Relaxed structures from a DFT study of CH2CH2I adsorbed on Ir(111) precovered with 1.9 (EtCp) per nm²

They can include metastable forms and reference structures, such as a clean host or a free molecule. Learned potentials proposed many of the starting structures, and made any amorphous part.

A slab (C23H31IIr150), relaxed in rev-vdW-DF2 with the first 100 atoms held:
205
Lattice="13.643 0 0 -6.8215 11.8152 0 0 0 30" pbc="T T F"
Ir 1.364 0.788 6
Ir 4.093 0.788 6
Ir 6.821 0.788 6
Ir 9.55 0.788 6
Ir 12.279 0.788 6
Ir 0 3.151 6
Ir 2.729 3.151 6
Ir 5.457 3.151 6
Ir 8.186 3.151 6
Ir 10.914 3.151 6
Ir -1.364 5.514 6
Ir 1.364 5.514 6
Ir 4.093 5.514 6
Ir 6.822 5.514 6
Ir 9.55 5.514 6
Ir -2.729 7.877 6
Ir 0 7.877 6
Ir 2.729 7.877 6
Ir 5.457 7.877 6
Ir 8.186 7.877 6
Ir -4.093 10.24 6
Ir -1.364 10.24 6
Ir 1.364 10.24 6
Ir 4.093 10.24 6
Ir 6.822 10.24 6
Ir 0 0 8.228
Ir 2.729 0 8.228
Ir 5.457 0 8.228
Ir 8.186 0 8.228
Ir 10.914 0 8.228
Ir -1.364 2.363 8.228
Ir 1.364 2.363 8.228
Ir 4.093 2.363 8.228
Ir 6.822 2.363 8.228
Ir 9.55 2.363 8.228
Ir -2.729 4.726 8.228
Ir 0 4.726 8.228
Ir 2.729 4.726 8.228
Ir 5.457 4.726 8.228
Ir 8.186 4.726 8.228
Ir -4.093 7.089 8.228
Ir -1.364 7.089 8.228
Ir 1.364 7.089 8.228
Ir 4.093 7.089 8.228
Ir 6.821 7.089 8.228
Ir -5.457 9.452 8.228
Ir -2.729 9.452 8.228
Ir 0 9.452 8.228
Ir 2.729 9.452 8.228
Ir 5.457 9.452 8.228
Ir 0 1.575 10.456
Ir 2.729 1.575 10.456
Ir 5.457 1.575 10.456
Ir 8.186 1.575 10.456
Ir 10.914 1.575 10.456
Ir -1.364 3.938 10.456
Ir 1.364 3.938 10.456
Ir 4.093 3.938 10.456
Ir 6.822 3.938 10.456
Ir 9.55 3.938 10.456
Ir -2.729 6.301 10.456
Ir 0 6.301 10.456
Ir 2.729 6.301 10.456
Ir 5.457 6.301 10.456
Ir 8.186 6.301 10.456
Ir -4.093 8.665 10.456
Ir -1.364 8.665 10.456
Ir 1.364 8.665 10.456
Ir 4.093 8.665 10.456
Ir 6.821 8.665 10.456
Ir -5.457 11.027 10.456
Ir -2.729 11.027 10.456
Ir 0 11.027 10.456
Ir 2.729 11.027 10.456
Ir 5.457 11.027 10.456
Ir 1.364 0.788 12.684
Ir 4.093 0.788 12.684
Ir 6.821 0.788 12.684
Ir 9.55 0.788 12.684
Ir 12.279 0.788 12.684
Ir 0 3.151 12.684
Ir 2.729 3.151 12.684
Ir 5.457 3.151 12.684
Ir 8.186 3.151 12.684
Ir 10.914 3.151 12.684
Ir -1.364 5.514 12.684
Ir 1.364 5.514 12.684
Ir 4.093 5.514 12.684
Ir 6.822 5.514 12.684
Ir 9.55 5.514 12.684
Ir -2.729 7.877 12.684
Ir 0 7.877 12.684
Ir 2.729 7.877 12.684
Ir 5.457 7.877 12.684
Ir 8.186 7.877 12.684
Ir -4.093 10.24 12.684
Ir -1.364 10.24 12.684
Ir 1.364 10.24 12.684
Ir 4.093 10.24 12.684
Ir 6.822 10.24 12.684
Ir 0.003 0.023 14.902
Ir 2.728 0.014 14.895
Ir 5.457 0.018 14.908
Ir 10.918 0.017 14.901
Ir -1.36 2.361 14.91
Ir 1.36 2.357 14.928
Ir 4.093 2.368 14.911
Ir 6.802 2.359 14.902
Ir 9.565 2.354 14.909
Ir -2.714 4.722 14.895
Ir -0.001 4.728 14.927
Ir 2.737 4.729 14.931
Ir 5.438 4.718 14.905
Ir 8.183 4.729 14.907
Ir -1.339 7.073 14.907
Ir 1.363 7.087 14.91
Ir 4.086 7.08 14.891
Ir 6.825 7.097 14.928
Ir 9.545 7.085 14.902
Ir 0.018 9.438 14.905
Ir 2.717 9.445 14.909
Ir 5.46 9.449 14.906
Ir 8.17 9.448 14.905
Ir -2.729 9.453 14.897
Ir 1.366 11.813 14.875
Ir 1.366 3.937 17.032
Ir 6.837 3.943 17.037
Ir 9.528 3.941 17.045
Ir -1.399 8.677 17.043
Ir 4.113 8.68 17.047
Ir 5.457 11.007 17.034
Ir 2.726 1.552 17.133
Ir 8.184 1.554 17.055
Ir -1.387 3.95 17.137
Ir -2.73 6.305 17.059
Ir 2.75 6.319 17.138
Ir 5.445 6.317 17.064
Ir 8.194 6.3 17.137
Ir -4.08 8.683 17.067
Ir -5.445 11.018 17.061
Ir -2.728 10.988 17.052
Ir 0.013 11.039 17.055
Ir 2.707 11.036 17.06
Ir 6.81 8.688 17.233
Ir 5.491 1.54 17.302
Ir -0.002 1.554 17.286
Ir 10.864 1.556 17.302
Ir 4.109 3.95 17.288
Ir -0.019 6.311 17.287
Ir 1.366 8.714 17.301
C 3.216 1.829 19.185
C -1.395 3.383 19.188
C 2.258 6.606 19.188
C 12.965 1.095 19.322
C 4.584 1.239 19.277
C -0.219 2.458 19.27
C 11.058 2.484 19.279
C 3.437 3.31 19.27
C 4.849 3.582 19.323
C 0.87 6.046 19.269
C -0.082 7.124 19.322
C 2.072 8.086 19.279
C 11.466 1.103 19.361
C 5.584 2.276 19.362
C 0.67 8.42 19.36
C 6.778 8.844 19.359
H 5.894 9.468 19.595
H 4.739 0.233 19.675
H 0.732 2.782 19.695
H 10.107 2.843 19.683
H 2.687 3.975 19.701
H 0.678 5.062 19.696
H 2.858 8.731 19.681
H 7.67 9.405 19.684
H -0.109 0.278 19.772
H 2.445 1.386 19.831
H 7.588 2.895 19.822
H -1.397 4.27 19.836
H 5.282 4.477 19.777
H 3.026 6.165 19.839
I 8.318 6.2 19.798
H -1.076 7.043 19.768
H 4.169 10.873 19.82
H 9.63 0.175 19.943
H 7.311 1.153 19.934
H 5.751 6.984 19.884
H -0.907 9.785 19.863
H 0.712 10.494 19.893
C 10.706 0.07 20.159
C 6.861 2.135 20.156
C 6.622 7.592 20.172
C 0.139 9.589 20.157
H 6.666 7.743 21.262
C 10.96 0.215 21.666
C 6.609 2.274 21.663
C 0.228 9.329 21.667
H 12.026 0.082 21.908
H 6.191 3.262 21.91
H 10.655 1.21 22.023
H 5.901 1.509 22.019
H -0.352 8.439 21.956
H 1.272 9.167 21.979
H 7.548 2.157 22.226
H -0.166 10.187 22.232
H 3.569 11.276 22.23

A slab (C23H31IIr150), relaxed in rev-vdW-DF2 with the first 100 atoms held:
205
Lattice="13.643 0 0 -6.8215 11.8152 0 0 0 30" pbc="T T F"
Ir 1.364 0.788 6
Ir 4.093 0.788 6
Ir 6.821 0.788 6
Ir 9.55 0.788 6
Ir 12.279 0.788 6
Ir 0 3.151 6
Ir 2.729 3.151 6
Ir 5.457 3.151 6
Ir 8.186 3.151 6
Ir 10.914 3.151 6
Ir -1.364 5.514 6
Ir 1.364 5.514 6
Ir 4.093 5.514 6
Ir 6.822 5.514 6
Ir 9.55 5.514 6
Ir -2.729 7.877 6
Ir 0 7.877 6
Ir 2.729 7.877 6
Ir 5.457 7.877 6
Ir 8.186 7.877 6
Ir -4.093 10.24 6
Ir -1.364 10.24 6
Ir 1.364 10.24 6
Ir 4.093 10.24 6
Ir 6.822 10.24 6
Ir 0 0 8.228
Ir 2.729 0 8.228
Ir 5.457 0 8.228
Ir 8.186 0 8.228
Ir 10.914 0 8.228
Ir -1.364 2.363 8.228
Ir 1.364 2.363 8.228
Ir 4.093 2.363 8.228
Ir 6.822 2.363 8.228
Ir 9.55 2.363 8.228
Ir -2.729 4.726 8.228
Ir 0 4.726 8.228
Ir 2.729 4.726 8.228
Ir 5.457 4.726 8.228
Ir 8.186 4.726 8.228
Ir -4.093 7.089 8.228
Ir -1.364 7.089 8.228
Ir 1.364 7.089 8.228
Ir 4.093 7.089 8.228
Ir 6.821 7.089 8.228
Ir -5.457 9.452 8.228
Ir -2.729 9.452 8.228
Ir 0 9.452 8.228
Ir 2.729 9.452 8.228
Ir 5.457 9.452 8.228
Ir 0 1.575 10.456
Ir 2.729 1.575 10.456
Ir 5.457 1.575 10.456
Ir 8.186 1.575 10.456
Ir 10.914 1.575 10.456
Ir -1.364 3.938 10.456
Ir 1.364 3.938 10.456
Ir 4.093 3.938 10.456
Ir 6.822 3.938 10.456
Ir 9.55 3.938 10.456
Ir -2.729 6.301 10.456
Ir 0 6.301 10.456
Ir 2.729 6.301 10.456
Ir 5.457 6.301 10.456
Ir 8.186 6.301 10.456
Ir -4.093 8.665 10.456
Ir -1.364 8.665 10.456
Ir 1.364 8.665 10.456
Ir 4.093 8.665 10.456
Ir 6.821 8.665 10.456
Ir -5.457 11.027 10.456
Ir -2.729 11.027 10.456
Ir 0 11.027 10.456
Ir 2.729 11.027 10.456
Ir 5.457 11.027 10.456
Ir 1.364 0.788 12.684
Ir 4.093 0.788 12.684
Ir 6.821 0.788 12.684
Ir 9.55 0.788 12.684
Ir 12.279 0.788 12.684
Ir 0 3.151 12.684
Ir 2.729 3.151 12.684
Ir 5.457 3.151 12.684
Ir 8.186 3.151 12.684
Ir 10.914 3.151 12.684
Ir -1.364 5.514 12.684
Ir 1.364 5.514 12.684
Ir 4.093 5.514 12.684
Ir 6.822 5.514 12.684
Ir 9.55 5.514 12.684
Ir -2.729 7.877 12.684
Ir 0 7.877 12.684
Ir 2.729 7.877 12.684
Ir 5.457 7.877 12.684
Ir 8.186 7.877 12.684
Ir -4.093 10.24 12.684
Ir -1.364 10.24 12.684
Ir 1.364 10.24 12.684
Ir 4.093 10.24 12.684
Ir 6.822 10.24 12.684
Ir 0.001 0 14.876
Ir 2.723 0.012 14.903
Ir 5.456 0.011 14.889
Ir 8.19 0.008 14.89
Ir 10.917 0.016 14.909
Ir 1.385 2.359 14.911
Ir 4.088 2.366 14.909
Ir 6.822 2.367 14.915
Ir 9.551 2.368 14.908
Ir 12.264 2.359 14.903
Ir -0.002 4.74 14.922
Ir 2.743 4.724 14.924
Ir 5.437 4.719 14.919
Ir 8.198 4.72 14.92
Ir 10.899 4.715 14.901
Ir -4.093 7.098 14.905
Ir -1.345 7.077 14.904
Ir 1.363 7.091 14.91
Ir 4.088 7.081 14.898
Ir 6.816 7.098 14.909
Ir 0.016 9.445 14.901
Ir 5.459 9.446 14.899
Ir 8.18 9.439 14.927
Ir -2.728 9.453 14.898
Ir 2.714 9.453 14.911
Ir -1.35 3.946 17.047
Ir 1.333 3.925 17.036
Ir 6.82 3.979 17.041
Ir -1.385 8.681 17.038
Ir 4.111 8.681 17.042
Ir -2.72 11.007 17.038
Ir -0.004 11.04 17.047
Ir 2.735 11.02 17.049
Ir -0.005 1.549 17.055
Ir 5.471 1.552 17.122
Ir 8.175 1.559 17.127
Ir -2.736 6.301 17.054
Ir 2.747 6.322 17.134
Ir 5.456 6.315 17.074
Ir 8.184 6.305 17.071
Ir -4.094 8.66 17.138
Ir -5.487 11.036 17.067
Ir 5.473 11.029 17.061
Ir 2.693 1.544 17.287
Ir 10.937 1.558 17.281
Ir 4.094 3.95 17.307
Ir 9.543 3.967 17.312
Ir -0.018 6.3 17.297
Ir 1.364 8.719 17.283
Ir 6.791 8.663 17.251
C 5.01 1.79 19.175
C 8.652 1.817 19.18
C 2.268 6.66 19.183
C 3.645 1.192 19.257
C 10.03 1.242 19.264
C 10.994 2.306 19.323
C 4.788 3.266 19.279
C 8.852 3.298 19.282
C 3.375 3.529 19.331
C 0.888 6.08 19.282
C -0.078 7.147 19.319
C 2.064 8.135 19.264
C 0.66 8.453 19.345
C 2.642 2.224 19.357
C 10.258 3.611 19.366
C 6.625 8.708 19.373
H 3.487 0.182 19.644
H 5.656 8.222 19.6
H 10.21 0.237 19.651
H 5.541 3.933 19.704
H 8.08 3.946 19.706
H 0.709 5.092 19.713
H 2.841 8.792 19.665
H 6.549 9.759 19.697
H 5.787 1.342 19.807
H 7.885 1.364 19.822
H 11.983 2.208 19.774
H 0.627 2.802 19.823
H 2.947 4.399 19.823
H 3.055 6.259 19.834
H -1.065 7.06 19.776
I -3.965 8.804 19.801
H -0.874 9.904 19.775
H -1.778 4.926 19.87
H 10.269 5.677 19.948
H 7.776 6.922 19.903
H 0.949 1.073 19.976
H 0.778 10.497 19.958
C 0.13 9.623 20.14
C 1.378 2.07 20.17
C 10.821 4.751 20.179
C 7.653 7.979 20.186
H 7.543 8.096 21.276
C 0.075 9.302 21.64
C 1.644 2.254 21.671
C 10.76 4.457 21.684
H -0.597 8.453 21.842
H 2.049 3.254 21.888
H 11.329 3.548 21.938
H 2.369 1.511 22.036
H 9.722 4.307 22.017
H 1.072 9.041 22.026
H 0.714 2.135 22.248
H -0.297 10.166 22.209
H -2.457 5.293 22.26

A slab (C23H31IIr150), relaxed in rev-vdW-DF2 with the first 100 atoms held:
205
Lattice="13.643 0 0 -6.8215 11.8152 0 0 0 30" pbc="T T F"
Ir 1.364 0.788 6
Ir 4.093 0.788 6
Ir 6.821 0.788 6
Ir 9.55 0.788 6
Ir 12.279 0.788 6
Ir 0 3.151 6
Ir 2.729 3.151 6
Ir 5.457 3.151 6
Ir 8.186 3.151 6
Ir 10.914 3.151 6
Ir -1.364 5.514 6
Ir 1.364 5.514 6
Ir 4.093 5.514 6
Ir 6.822 5.514 6
Ir 9.55 5.514 6
Ir -2.729 7.877 6
Ir 0 7.877 6
Ir 2.729 7.877 6
Ir 5.457 7.877 6
Ir 8.186 7.877 6
Ir -4.093 10.24 6
Ir -1.364 10.24 6
Ir 1.364 10.24 6
Ir 4.093 10.24 6
Ir 6.822 10.24 6
Ir 0 0 8.228
Ir 2.729 0 8.228
Ir 5.457 0 8.228
Ir 8.186 0 8.228
Ir 10.914 0 8.228
Ir -1.364 2.363 8.228
Ir 1.364 2.363 8.228
Ir 4.093 2.363 8.228
Ir 6.822 2.363 8.228
Ir 9.55 2.363 8.228
Ir -2.729 4.726 8.228
Ir 0 4.726 8.228
Ir 2.729 4.726 8.228
Ir 5.457 4.726 8.228
Ir 8.186 4.726 8.228
Ir -4.093 7.089 8.228
Ir -1.364 7.089 8.228
Ir 1.364 7.089 8.228
Ir 4.093 7.089 8.228
Ir 6.821 7.089 8.228
Ir -5.457 9.452 8.228
Ir -2.729 9.452 8.228
Ir 0 9.452 8.228
Ir 2.729 9.452 8.228
Ir 5.457 9.452 8.228
Ir 0 1.575 10.456
Ir 2.729 1.575 10.456
Ir 5.457 1.575 10.456
Ir 8.186 1.575 10.456
Ir 10.914 1.575 10.456
Ir -1.364 3.938 10.456
Ir 1.364 3.938 10.456
Ir 4.093 3.938 10.456
Ir 6.822 3.938 10.456
Ir 9.55 3.938 10.456
Ir -2.729 6.301 10.456
Ir 0 6.301 10.456
Ir 2.729 6.301 10.456
Ir 5.457 6.301 10.456
Ir 8.186 6.301 10.456
Ir -4.093 8.665 10.456
Ir -1.364 8.665 10.456
Ir 1.364 8.665 10.456
Ir 4.093 8.665 10.456
Ir 6.821 8.665 10.456
Ir -5.457 11.027 10.456
Ir -2.729 11.027 10.456
Ir 0 11.027 10.456
Ir 2.729 11.027 10.456
Ir 5.457 11.027 10.456
Ir 1.364 0.788 12.684
Ir 4.093 0.788 12.684
Ir 6.821 0.788 12.684
Ir 9.55 0.788 12.684
Ir 12.279 0.788 12.684
Ir 0 3.151 12.684
Ir 2.729 3.151 12.684
Ir 5.457 3.151 12.684
Ir 8.186 3.151 12.684
Ir 10.914 3.151 12.684
Ir -1.364 5.514 12.684
Ir 1.364 5.514 12.684
Ir 4.093 5.514 12.684
Ir 6.822 5.514 12.684
Ir 9.55 5.514 12.684
Ir -2.729 7.877 12.684
Ir 0 7.877 12.684
Ir 2.729 7.877 12.684
Ir 5.457 7.877 12.684
Ir 8.186 7.877 12.684
Ir -4.093 10.24 12.684
Ir -1.364 10.24 12.684
Ir 1.364 10.24 12.684
Ir 4.093 10.24 12.684
Ir 6.822 10.24 12.684
Ir 13.639 0 14.908
Ir -1.348 2.35 14.903
Ir 1.35 2.353 14.906
Ir 4.086 2.361 14.897
Ir 6.8 2.354 14.911
Ir 9.553 2.365 14.893
Ir -2.727 4.747 14.908
Ir -0.001 4.728 14.875
Ir 2.732 4.745 14.902
Ir 8.186 4.741 14.891
Ir 5.458 4.753 14.907
Ir -4.093 7.096 14.911
Ir -1.384 7.089 14.908
Ir 1.377 7.079 14.906
Ir 4.096 7.087 14.908
Ir 6.817 7.085 14.926
Ir 2.742 9.447 14.889
Ir -5.45 9.457 14.931
Ir -2.751 9.457 14.941
Ir 0 9.456 14.905
Ir 5.456 9.454 14.926
Ir -4.104 11.808 14.907
Ir -1.353 11.802 14.919
Ir 1.364 11.806 14.898
Ir 4.119 11.801 14.9
Ir 10.882 1.589 17.037
Ir 4.095 3.926 17.04
Ir 9.556 3.902 17.05
Ir 1.344 8.667 17.036
Ir 6.821 8.663 17.031
Ir 2.733 11.027 17.043
Ir 2.725 1.621 17.053
Ir 5.497 1.606 17.114
Ir 8.206 1.596 17.063
Ir 1.341 3.948 17.06
Ir 6.84 3.926 17.066
Ir -1.352 3.955 17.055
Ir -0.003 6.281 17.058
Ir 8.181 6.27 17.125
Ir -1.327 8.677 17.055
Ir 4.068 8.672 17.135
Ir -5.46 11.047 17.133
Ir -2.721 11.012 17.097
Ir 0.057 11.011 17.22
Ir -0.007 1.627 17.311
Ir -2.694 6.275 17.305
Ir 2.68 6.281 17.301
Ir 5.456 6.281 17.285
Ir -4.086 8.668 17.29
Ir 5.433 11.034 17.281
C 8.657 6.519 19.181
C 4.056 8.104 19.187
C -5.959 11.335 19.188
C 12.158 0.012 19.314
C 0.657 0.999 19.29
C 4.783 5.821 19.321
C 10.038 5.958 19.277
C 2.869 7.2 19.278
C 5.236 7.185 19.27
C 8.843 8.001 19.264
C -3.397 8.306 19.325
C 6.302 10.762 19.265
C 0.394 11.125 19.345
I 4.395 0.664 19.422
C -0.749 1.316 19.36
C 3.285 5.821 19.359
C -2.63 7.019 19.367
H 7.841 0.196 19.538
H 1.009 10.225 19.541
H 1.42 1.653 19.717
H 10.213 4.956 19.677
H 6.184 7.51 19.698
H 1.917 7.554 19.682
H 8.078 8.655 19.683
H 6.117 9.773 19.686
H 2.879 3.769 19.843
H 5.354 5.002 19.765
H 7.891 6.057 19.817
H -0.653 7.707 19.848
H 4.05 8.991 19.836
H -3.005 9.211 19.792
H -5.192 10.895 19.841
H 4.341 11.733 19.756
H 11.297 2.658 19.865
H -0.737 3.391 19.896
H 1.466 4.829 19.903
H -0.858 5.955 19.928
C -1.297 2.477 20.157
C 2.539 4.774 20.153
C -1.353 6.912 20.166
H -1.298 10.14 20.315
C -0.766 11.096 20.264
H -0.607 11.533 21.261
C -1.203 2.213 21.667
C 2.741 4.959 21.663
C -1.619 7.008 21.674
H 3.805 4.888 21.938
H -2.098 7.964 21.939
H 11.877 1.312 21.953
H -0.156 2.068 21.977
H 2.374 5.944 21.992
H -2.285 6.197 22.009
H -1.612 3.062 22.235
H 2.195 4.186 22.226
H -0.679 6.934 22.241

A slab (C23H31IIr150), relaxed in rev-vdW-DF2 with the first 100 atoms held:
205
Lattice="13.643 0 0 -6.8215 11.8152 0 0 0 30" pbc="T T F"
Ir 1.364 0.788 6
Ir 4.093 0.788 6
Ir 6.821 0.788 6
Ir 9.55 0.788 6
Ir 12.279 0.788 6
Ir 0 3.151 6
Ir 2.729 3.151 6
Ir 5.457 3.151 6
Ir 8.186 3.151 6
Ir 10.914 3.151 6
Ir -1.364 5.514 6
Ir 1.364 5.514 6
Ir 4.093 5.514 6
Ir 6.822 5.514 6
Ir 9.55 5.514 6
Ir -2.729 7.877 6
Ir 0 7.877 6
Ir 2.729 7.877 6
Ir 5.457 7.877 6
Ir 8.186 7.877 6
Ir -4.093 10.24 6
Ir -1.364 10.24 6
Ir 1.364 10.24 6
Ir 4.093 10.24 6
Ir 6.822 10.24 6
Ir 0 0 8.228
Ir 2.729 0 8.228
Ir 5.457 0 8.228
Ir 8.186 0 8.228
Ir 10.914 0 8.228
Ir -1.364 2.363 8.228
Ir 1.364 2.363 8.228
Ir 4.093 2.363 8.228
Ir 6.822 2.363 8.228
Ir 9.55 2.363 8.228
Ir -2.729 4.726 8.228
Ir 0 4.726 8.228
Ir 2.729 4.726 8.228
Ir 5.457 4.726 8.228
Ir 8.186 4.726 8.228
Ir -4.093 7.089 8.228
Ir -1.364 7.089 8.228
Ir 1.364 7.089 8.228
Ir 4.093 7.089 8.228
Ir 6.821 7.089 8.228
Ir -5.457 9.452 8.228
Ir -2.729 9.452 8.228
Ir 0 9.452 8.228
Ir 2.729 9.452 8.228
Ir 5.457 9.452 8.228
Ir 0 1.575 10.456
Ir 2.729 1.575 10.456
Ir 5.457 1.575 10.456
Ir 8.186 1.575 10.456
Ir 10.914 1.575 10.456
Ir -1.364 3.938 10.456
Ir 1.364 3.938 10.456
Ir 4.093 3.938 10.456
Ir 6.822 3.938 10.456
Ir 9.55 3.938 10.456
Ir -2.729 6.301 10.456
Ir 0 6.301 10.456
Ir 2.729 6.301 10.456
Ir 5.457 6.301 10.456
Ir 8.186 6.301 10.456
Ir -4.093 8.665 10.456
Ir -1.364 8.665 10.456
Ir 1.364 8.665 10.456
Ir 4.093 8.665 10.456
Ir 6.821 8.665 10.456
Ir -5.457 11.027 10.456
Ir -2.729 11.027 10.456
Ir 0 11.027 10.456
Ir 2.729 11.027 10.456
Ir 5.457 11.027 10.456
Ir 1.364 0.788 12.684
Ir 4.093 0.788 12.684
Ir 6.821 0.788 12.684
Ir 9.55 0.788 12.684
Ir 12.279 0.788 12.684
Ir 0 3.151 12.684
Ir 2.729 3.151 12.684
Ir 5.457 3.151 12.684
Ir 8.186 3.151 12.684
Ir 10.914 3.151 12.684
Ir -1.364 5.514 12.684
Ir 1.364 5.514 12.684
Ir 4.093 5.514 12.684
Ir 6.822 5.514 12.684
Ir 9.55 5.514 12.684
Ir -2.729 7.877 12.684
Ir 0 7.877 12.684
Ir 2.729 7.877 12.684
Ir 5.457 7.877 12.684
Ir 8.186 7.877 12.684
Ir -4.093 10.24 12.684
Ir -1.364 10.24 12.684
Ir 1.364 10.24 12.684
Ir 4.093 10.24 12.684
Ir 6.822 10.24 12.684
Ir 0.004 0.001 14.903
Ir -1.369 2.383 14.91
Ir 1.364 2.383 14.897
Ir 4.098 2.372 14.894
Ir 6.834 2.372 14.927
Ir 9.546 2.358 14.897
Ir -2.72 4.713 14.915
Ir 0 4.721 14.907
Ir 2.727 4.714 14.92
Ir 5.461 4.727 14.911
Ir 8.168 4.715 14.909
Ir -4.096 7.096 14.913
Ir -1.358 7.084 14.893
Ir 1.366 7.083 14.898
Ir 4.106 7.081 14.909
Ir 6.806 7.077 14.915
Ir 5.461 9.449 14.878
Ir -5.447 9.461 14.93
Ir -2.726 9.454 14.887
Ir 0.005 9.469 14.898
Ir 2.729 9.469 14.902
Ir -4.105 11.813 14.907
Ir -1.354 11.807 14.915
Ir 1.365 11.813 14.91
Ir 4.08 11.805 14.917
Ir -0.003 1.561 17.034
Ir 5.427 1.553 17.035
Ir 2.735 6.342 17.032
Ir 8.206 6.306 17.048
Ir 1.365 8.641 17.038
Ir 2.733 1.579 17.051
Ir 8.203 1.576 17.141
Ir 10.927 1.576 17.053
Ir 4.086 3.917 17.12
Ir 9.549 3.929 17.07
Ir -2.753 6.304 17.05
Ir 0.004 6.33 17.123
Ir -4.091 8.665 17.127
Ir -1.362 8.653 17.056
Ir 4.121 8.674 17.061
Ir 6.806 8.69 17.075
Ir -2.733 11.042 17.06
Ir 5.468 11.015 17.071
Ir -5.469 11.059 17.241
Ir -1.407 3.932 17.322
Ir 1.36 3.927 17.277
Ir 6.838 3.935 17.282
Ir 5.458 6.343 17.319
Ir -0.025 11.006 17.272
Ir 2.764 11.005 17.304
C 8.164 0.982 19.191
C 4.541 4.171 19.175
C 0.031 5.807 19.173
C 6.982 0.061 19.264
C 9.35 0.076 19.287
C 0.712 3.514 19.323
C 5.924 3.611 19.259
C 6.879 4.683 19.328
C -1.171 4.932 19.279
C 1.191 4.869 19.254
C 4.726 5.651 19.277
C 0.617 10.513 19.307
C -0.786 3.547 19.398
C 6.125 5.976 19.374
C 2.114 10.513 19.355
C -5.404 11.376 19.353
H 0.448 0.039 19.594
H 2.213 0.296 19.566
H 6.02 0.377 19.673
H 10.296 0.42 19.706
H 6.1 2.613 19.659
H 2.147 5.191 19.664
H -2.114 5.324 19.663
H 3.957 6.305 19.696
I -3.528 8.916 19.732
H 0.041 9.693 19.741
H 12.122 1.561 19.78
H 8.16 1.862 19.846
H 1.269 2.693 19.781
H 10.106 3.151 19.816
H 3.778 3.7 19.809
H 7.87 4.598 19.782
H 0.059 6.706 19.804
H 2.531 8.458 19.82
H 7.669 7.342 19.918
H 3.93 9.533 19.926
H 6.026 8.009 19.999
C 6.633 7.114 20.215
C 2.852 9.462 20.15
H 7.528 9.494 20.188
C 12.142 2.546 20.281
C -5.285 10.202 20.269
C 10.737 2.966 20.703
H -0.875 2.414 21.186
H 10.259 2.183 21.311
H 10.76 3.887 21.306
H -5.074 10.458 21.319
C 6.581 6.784 21.713
C 2.61 9.627 21.657
H 7.194 5.901 21.949
H 1.541 9.538 21.904
H 5.549 6.576 22.037
H 2.955 10.612 22.007
H 3.153 8.856 22.225
H 6.962 7.626 22.311
